Computed values

PBE predicts that NaCl [#166] has a calculated bandgap of 5.21 eV. Measurements on NaCl (rock-salt, Fm-3m) find a band gap of 8.5 eV (approximate).

WC predicts that NbVB4 [#71] has a calculated bandgap of 0.00 eV.

r²SCAN+D3(BJ) gives a free-standing 2D crystal of Bi6Te5SSe3 a calculated bandgap of 1.25 eV.

HSE06@PBE predicts that a (010) slab of Ga5P4As [#8] (5.8 Å thin film) has a calculated bandgap of 1.00 eV. In experiments on bulk GaP0.8As0.2 (alloy, F-43m), the band gap is 2.06 eV (polycrystal, indirect, photovoltaic and luminescence).

PBE predicts that a (110) slab of BeFeNi2 [#123] (5.4 Å thin film) has a calculated bandgap of 0.00 eV.

r²SCAN+D3(BJ) predicts that the (001) surface of SrSi2 [P4132] (6.6 Å film) has a calculated bandgap of 0.00 eV. As measured, bulk SrSi2 (SrSi2 type, P4332) has a band gap of 0.04 eV (thermal gap from carrier density at 180-300 K, Hall carrier density).

HSE03 predicts that the (100) surface of GeSc2Te4 [I-4m2] (5.9 Å film) has a calculated bandgap of 1.26 eV.

LDA predicts that Hf3TaSe8 [#12] has a calculated bandgap of 0.00 eV.

PBEsol gives Pt3ZnO6 [Cmmm] a calculated bandgap of 0.26 eV.

HSE06@PBE predicts that a (0001) slab of SiGe [#166] (H-terminated 6.4 Å slab) has a calculated bandgap of 2.11 eV. When Si0.5Ge0.5 (alloy, amorphous) is measured, the optical gap is 1.45 eV (film, hydrogenated a-Si,Ge:H, about 50 at.% Ge, glow discharge, Tauc plot).

HSE06@PBE gives the (11-20) surface of alpha-GeTe [R3m] (16.9 Å film) a calculated bandgap of 1.01 eV. When bulk GeTe (R3m) is measured, the optical gap is 0.5 eV.

PBE0@PBE predicts that K2Sn2AsSb [#156] has a calculated bandgap of 0.73 eV.